Computed values

Task: estimate the optB88-vdW//rev-vdW-DF2 result for N2H4(ads) → 2 NH2(ads) on Ru(0001) with 11.8 preadsorbed F atoms per nm² (1.02 nm² cell) (remark: the same calculation in rev-vdW-DF2 missed its lab check on clean surfaces' barriers).
Answer: activation barrier from the adsorbed reactant 1.56 eV, reverse activation barrier from the separately adsorbed products 1.17 eV and energy of the transition state less that on the clean surface, both relative to the gas -0.05 eV

Q: What does RPBE//rev-vdW-DF2 give for CH3C(ads) → CH3(ads) + C(ads) on mixed-terminated (Al/Ru) RuAl(110)?
A: The activation barrier from the adsorbed reactant is 1.75 eV.

Task: estimate the rev-vdW-DF2 result for the reaction Rh(Me-amd)(CO)2* → Rh(CO)2* + Me-amd* on Rh(111) precovered with 1.9 Me-amd per nm² (1.57 nm² cell, Me-amd: N,N'-dimethylacetamidinate) (remark: this method missed its lab check on clean surfaces' barriers; the saddle has no imaginary mode on a rigid slab; the saddle is mainly another motion than the bond's breaking).
Answer: activation barrier from the adsorbed reactant 0.09 eV and energy of the transition state relative to the gas-phase reactant -3.26 eV

Task: estimate the RPBE//rev-vdW-DF2 result for the reaction Co(tmeda)Cl2* → CoCl2* + tmeda* on Co/Si-terminated CoSi(100) precovered with 14.1 Si per nm² (1.56 nm² cell, tmeda: tetramethylethylenediamine) (remark: the surface itself rearranges; an adsorbed state may be short-lived; a lower path, on which other bonds change too, may exist; only an estimate, as no saddle converged; further bonds break past the saddle).
Answer: activation barrier from the adsorbed reactant 0.33 eV

Task: estimate the r²SCAN+rVV10//rev-vdW-DF2 result for the reaction Ir(EtCp)(cod)* → Ir(cyclo[C(CHCH3)CHCHCHCH])(cod)* + H* on Ir(211) precovered with 1.1 (EtCp) per nm² (1.82 nm² cell, cod: 1,5-cyclooctadiene) (remark: the same calculation in rev-vdW-DF2 missed its lab check on clean surfaces' barriers; the layer rearranges into a higher form than its reference, and a lower one may exist; an adsorbate's ring lies on the surface, and has nearly left its metal; the search may have missed a lower arrangement of the layer).
Answer: activation barrier from the adsorbed reactant 0.73 eV

Q: What does RPBE//rev-vdW-DF2 give for the reaction PtCl2(CO)2* → PtCl(CO)2* + Cl* on Si-terminated PtSi(011) (axes b < a < c) precovered with 5.7 Cl per nm² (1.58 nm² cell) (remark: the saddle has no imaginary mode on a rigid slab; the surface itself rearranges; the saddle is mainly another motion than the bond's breaking; the reactant is unbound in this method, so this means little)?
A: The activation barrier from the adsorbed reactant is 3.45 eV.

Task: estimate the r²SCAN+rVV10//rev-vdW-DF2 result for the reaction N2O* → N2* + O* on Mo(110) precovered with 2.3 (Cp) per nm² (1.75 nm² cell) (remark: the same calculation in rev-vdW-DF2 missed its lab check on clean surfaces' barriers; an adsorbed state may be short-lived; it may split as it lands).
Answer: activation barrier from the adsorbed reactant 0.05 eV

Task: estimate the optB88-vdW//rev-vdW-DF2 result for the bond scission of adsorbed Mo(PF3)6 that gives Mo(PF3)5* and PF3* on the Si-terminated (110) surface of Mo5Si3 (remark: the same calculation in rev-vdW-DF2 missed its lab check).
Answer: activation barrier from the adsorbed reactant 1.23 eV and energy of the transition state relative to the gas-phase reactant 0.55 eV

Task: estimate the r²SCAN+rVV10//rev-vdW-DF2 result for COOH* dissociation to CO2* + H* on the HfN(100) surface exposing both Hf and N (remark: the same calculation in rev-vdW-DF2 missed its lab check).
Answer: activation barrier from the adsorbed reactant 1.02 eV

Task: estimate the RPBE//rev-vdW-DF2 result for the bond scission of adsorbed CH3CH(CH3)NCHCHNC(CH3)CH3 that gives CH3C(CH3)NCHCH* and CH3CH(CH3)N* on the Al-terminated (10-11) surface of Ni2Al3.
Answer: activation barrier from the adsorbed reactant 1.14 eV

Task: estimate the rev-vdW-DF2 result for the reaction Ta(HN(CH3)2)(NH)* → Ta(NH)* + HN(CH3)2* on N-terminated ε-TaN(10-11) (remark: this method missed its lab check).
Answer: activation barrier from the adsorbed reactant 0.80 eV

Task: estimate the r²SCAN+rVV10//rev-vdW-DF2 result for AlCl3(ads) → AlCl2(ads) + Cl(ads) on Al/Cu-terminated η2-CuAl(001) in the b < c < a axis setting (remark: the same calculation in rev-vdW-DF2 missed its lab check).
Answer: activation barrier from the adsorbed reactant 0.76 eV and energy of the transition state relative to the gas-phase reactant -1.62 eV